reaction MoHCp(CO)3(g) + 5 HCOOH(g) → Mo(s) + 13 CO(g) + 8 H2(g); rev-vdW-DF2 (remark: this method missed its lab check, putting depositions too far uphill); ΔE_rxn (electronic) 14.55 eV; free energy change of the reaction at 200 °C, 1 bar of each gas 2.40 eV; free energy change of the reaction at 300 °C, 1 bar of each gas 0.31 eV; free energy change of the reaction at 400 °C, 1 bar of each gas -1.78 eV